Simulation summary

Within DFT (r2SCAN), NiIr3Zn4 (I4/mmm) is found to have a colour CIELAB (L*) of 77, a colour CIELAB (a*) of 0.00, a colour CIELAB (b*) of 2 and a colour CIELAB (C*) of 2.
Pd2IrSe6 (No. 12) was studied in r2SCAN+rVV10, where its colour CIELAB (L*) equals 80, its colour CIELAB (a*) equals 1, its colour CIELAB (b*) equals 2 and its colour CIELAB (C*) equals 2.
Within DFT (r2SCAN), VMo3Cr4 (No. 47) is found to have a colour CIELAB (L*) of 82, a colour CIELAB (a*) of 0.00, a colour CIELAB (b*) of 1 and a colour CIELAB (C*) of 1.
Mo5As4 (No. 87) was studied in DFT (r2SCAN), where its colour CIELAB (L*) equals 75, its colour CIELAB (a*) equals 3, its colour CIELAB (b*) equals 0.00 and its colour CIELAB (C*) equals 3.